[DFT (r2SCAN)] MgZnO2 (Pmc21) with Si on 6.25% of the Mg sites (1.3×10²¹ cm⁻³), ordered alloy, periodic array of neutral dopants, at the undoped r2SCAN lattice (remark: the same calculation in HSE06 missed its lab check): change from spin-orbit coupling in the optical effective mass (undoped host with as many electrons in rigid bands) = 0.0 %
[PBEsol on HSE06 geometries] HfSiO4 (I41/amd), Al on Si's site next to interstitial H, charge -1, spin 1/2, about C1 symmetry, nucleus: Al with 4 O at 1.73 to 1.75 Å and 1 H at 1.93 Å, part of the defect, 1.93 Å from the atom with the most spin (remark: this charge is never the stable one; the isotropic part lacks core polarization): isotropic ²⁷Al hyperfine coupling a = -15.5 MHz, axial ²⁷Al hyperfine coupling b (A∥ = a + 2b) = 2.62 MHz
[r²SCAN+rVV10//rev-vdW-DF2] the reaction Ir(EtCp)(chd)* → Ir(cyclo[C(CHCH3)CHCHCHCH])(chd)* + H* on Ir(111) precovered with 3.7 NH per nm², 1.61 nm² cell, chd: 1,3-cyclohexadiene (remark: the same calculation in rev-vdW-DF2 missed its lab check on clean surfaces' barriers; the layer has a lower arrangement that the search missed; the search may have missed a lower arrangement of the layer; any barrier to entering the layer is left out): energy of the transition state relative to the gas-phase reactant = -0.12 eV
[LAK on r²SCAN geometries] Zn2SnO4 (P4122) with 25% of the Sn sites occupied by W (3.1×10²¹ cm⁻³), neutral dopants arranged periodically, fixed undoped r2SCAN cell, without spin-orbit interaction (remark: not checked against measurements; dopant states pin the Fermi level, so the carrier count is an estimate): Fermi level above the conduction band edge (undoped host with as many electrons in rigid bands) = 0.213 eV, density of states at the Fermi level (undoped host with as many electrons in rigid bands) = 4.6e+20 per eV per cm³
[ωB97M(2) with measured sublimation enthalpies] reaction W((CH3)3CN)2(N(CH3)2)2(g) + 12 HCHO(g) → W(s) + 6 C2H2(g) + 12 CO(g) + 21 H2(g) + 2 N2(g) (remark: the same calculation in ωB97M-V missed its lab check): reaction enthalpy at 298 K = 17.24 eV
[hybrid DFT (HSE06)] monoclinic HfO2, Y-Ta pair (YHf–TaHf), charge -1, spin 1/2, about C1 symmetry, nucleus: O with 3 Hf at 2.11 to 2.28 Å and 1 Ta at 2.21 Å, 2.21 Å from the atom with the most spin: isotropic ¹⁷O hyperfine coupling a = 0.39 MHz, axial ¹⁷O hyperfine coupling b (A∥ = a + 2b) = -3.92 MHz, net spin on the atom (in its Voronoi cell) = 0.040 electrons, net p spin on the atom (in its PAW sphere) = 0.008 electrons
[r²SCAN + Kubo-Greenwood on PBEsol geometries] HfN (Fm-3m, No. 225), random distribution of Cu on the Hf sublattice, Hf-site fraction 6%, overall site fraction 2.9/100, no phonons, direction-averaged: residual resistivity = 15.1 μΩ cm, residual resistivity per defect concentration = 5.2 μΩ cm per % of sites
[r²SCAN+rVV10] an α-In2Se3-type monolayer of GaInTe3 (Te-Ga-Te-In-Te from the bottom), the polar form is the one with its fourfold metal below, in the reversed form with its fourfold metal above, on the polar form's lattice (remark: not checked against measurements; the reversed form is unstable): electrostatic potential step (vacuum above minus below) = 0.811 V
[hybrid DFT (HSE06)] Mg/Sn co-substituted wurtzite GaN with cation-site fractions of 12.5% Mg and 12.5% Sn, 0 GPa, Ga36Mg6Sn6N48 quasirandom supercell, single configuration (remark: the same calculation in r2SCAN+rVV10 missed its lab check): optical permittivity perpendicular to c = 5.22, optical permittivity along c = 5.40
[r²SCAN-D4/SMD//B3LYP-D4 with no outer waters and a literature proton hydration energy] loss of H⁺ from [Mn(CH2N5)(H2O)5]⁺ to give [Mn(CH2N5)(OH)(H2O)4] in water, ligand, in any protonation state: 5-aminotetrazolate (remark: the same calculation in ωB97M-V/SMD missed its lab check; the method's mean absolute error on like measurements is 4.0 log units): pKa at 25 °C = 12.9
[r²SCAN-D4//ωB97X-D3(BJ)] product complex of the vapor-phase ligand redistribution IrCl3 + AlH(CH3)2 → IrHCl2 + Al(CH3)2Cl, triplet spin state (remark: not checked against measurements; strong spin-orbit coupling is left out): enthalpy at 298 K relative to the separated reactants = -309.5 kJ/mol
[r²SCAN on HSE06 geometries] tetragonal GeO2, F-As pair (FO–AsGe), charge +1, spin 1/2, about Cs symmetry, nucleus: O with 1 As at 1.78 Å and 2 Ge at 1.93 to 1.95 Å, 1.78 Å from the atom with the most spin (remark: this charge is never the stable one; in a test radical the isotropic part was over 25% off the all-electron value): isotropic ¹⁷O hyperfine coupling a = -22.9 MHz, axial ¹⁷O hyperfine coupling b (A∥ = a + 2b) = -4.88 MHz